Computed values

At the LAK on r²SCAN geometries level, an O atom (bonded to 1 Ga and 3 Zn at 1.88 to 2.05 Å) in amorphous mixed oxide of indium, gallium and zinc in the atomic proportions 1:1:4 (quenched structure 6, no defects) (remark: such values missed their lab check; a learned potential made the glass) shows a ¹⁷O quadrupole coupling constant (C_Q) of 2.64 MHz.
According to HSE, a vacancy–Be defect pair (Va(C)–Be(C)) in cubic diamond (C) (charge -3, spin 1/2, about Cs symmetry, nucleus: C with 4 C at 1.54 to 1.56 Å, 2.48 Å from the atom with the most spin, mean of 2 alike) has a ¹³C hyperfine tensor eigenvalue with the smallest absolute value of 15.0 MHz, a ¹³C hyperfine principal value A2 (intermediate in magnitude) of 15.2 MHz, a ¹³C hyperfine principal value Azz (largest in magnitude) of 22.0 MHz and a core contribution to A_iso(¹³C) of -2.13 MHz.
At the HSE level, a H–Zn defect pair (H(i)–Zn(Ga)) in beta-Ga2O3 (charge +1, spin 1/2, on the Ga site with 4 O at a mean 1.84 Å, about C1 symmetry, nucleus: Ga with 4 O at 1.81 to 1.91 Å, 1.91 Å from the atom with the most spin) shows a ⁶⁹Ga quadrupole coupling constant of 32.4 MHz, a ηQ of 0.63, a local spin population from Voronoi analysis of -0.006 electrons, a s contribution to the site's PAW-sphere spin magnetisation of -0.004 electrons, a local p-channel spin population (PAW-sphere projection) of -0.009 electrons and a Nd↑ − Nd↓ in the atom's PAW sphere of 0.003 electrons.
According to HSE06 ΔSCF on r²SCAN geometries, a Ga atom (neighbours O at 1.81, 1.82 and 1.86 Å; H at 1.67 Å; nearest metal Ga at 3.12 Å; 1.67 Å from the defect) at an O vacancy holding two H (charge 0; as two H on metals; the missing O was bonded to 3 Ga; nearest metals Ga at 1.8 Å, Ga at 2.1 Å, Ga at 2.2 Å, Zn at 3.4 Å and Ga at 3.5 Å) in amorphous Ga-Zn oxide (Ga:Zn = 2:1) (remark: not checked against measurements; a learned potential made the glass) has a Ga 2p core-level binding energy shift relative to the Ga average in the defect-free film of 0.45 eV.